Ag2CuAl3 (Cmmm), on the lattice of Ru2CuAl3 by HSE06 (remark: without LO-TO splitting) => top zone-centre optical mode 372 cm-1
Mg2Hf2GeO8 (C2, monoclinic) by r2SCAN+D3(BJ)-ATM (remark: without LO-TO splitting) => top zone-centre optical mode 701 cm-1
RbVTe3 (C222_1, orthorhombic) by r2SCAN (remark: without LO-TO splitting) => top zone-centre optical mode 301 cm-1
Th2N2Se (P-3m1, trigonal) by PBEsol (remark: without LO-TO splitting) => top zone-centre optical mode 484 cm-1
LuSbO4 (Cmmm) by r2SCAN (remark: without LO-TO splitting) => top zone-centre optical mode 771 cm-1
NbAu2 (P6/mmm, hexagonal), P = 4 GPa by optB86b-vdW (remark: without LO-TO splitting) => top zone-centre optical mode 181 cm-1
MgPbTi2O6 (Pmm2, orthorhombic) by PBEsol (remark: without LO-TO splitting) => top zone-centre optical mode 771 cm-1
Nb2Mo3 (R-3m) by PBEsol (remark: without LO-TO splitting) => top zone-centre optical mode 247 cm-1